Calculations on calcite calcium carbonate with HSE06 hybrid DFT yield an E_f of -2.4 eV/atom. Measurements on CaCO3 (R-3c) find a formation enthalpy of -1207.6 kJ/mol (298 K).

With PBE0, we obtain for Rb(H2SeO3)(HSeO3) in P212121 an E_f of -1.1 eV/atom.